Ge3S2Se (space group #164) was studied in DFT (PBE), where its bulk modulus B0 equals 59 GPa.
PdRu (space group #123) (cell parameters taken from NiRu) was studied in DFT (PBE), where its bulk modulus B0 equals 492 GPa.